Calculated properties

NH2/NH-terminated β-Si3N4(0001) (6.0 NH2 nm⁻², 6.0 NH nm⁻²), reaction N-H* + N-Hf(NH2)3* → (N)2Hf(NH2)2* + NH3 (condensation; following N-H* + HfCl4 → N-HfCl3* + HCl and then N-HfCl3* + NH3 → N-HfCl2(NH2)* + HCl and then N-HfCl2(NH2)* + NH3 → N-HfCl(NH2)2* + HCl and then N-HfCl(NH2)2* + NH3 → N-Hf(NH2)3* + HCl; the grafted Hf is bonded to one N and two NH2 of the surface), 1.50 nm² slab cell by rev-vdW-DF2//r2SCAN+rVV10 (remark: not checked against measurements) => reaction energy with products at infinite separation -0.08 eV, best-site reaction energy, products separated -0.12 eV, pre-desorption reaction energy (to adsorbed products) -0.41 eV, desorption energy of the gaseous product 0.33 eV
amorphous InGaZnO4 of low density (5.53 g/cm³), O atom (bonded to 2 In and 1 Ga; 2.78 Å from the defect) at an O vacancy (charge +2; the missing O was bonded to 2 In and 2 Ga; nearest metals In at 2.3 Å, Ga at 2.5 Å, In at 2.6 Å, Ga at 3.0 Å and Ga at 3.3 Å) by LAK on r2SCAN geometries (remark: such values missed their lab check; a learned potential made the glass) => nuclear quadrupole coupling constant C_Q of ¹⁷O 5.17 MHz
α-cristobalite SiO2(101) with 4.9 Si-CH3 per nm², F atom (bonded to Si of the surface) of reacted F2 (split into CH3F (with CH3 from the slab, with no bond to the surface) and F (on Si)), coverage 0.61 per nm² by HSE06 ΔSCF on r2SCAN+rVV10 geometries (remark: not checked against measurements; other products may be lower) => F 1s CLS vs. F-bonded F in gas-phase F2 -5.13 eV
gas-phase ion-pair formation e⁻ + iPrOH → iPr⁺ + OH⁻ + e⁻, parent molecule: isopropanol by r2SCAN-D4//ωB97X-D3(BJ) (remark: not checked against measurements) => 0 K thermochemical threshold energy 9.52 eV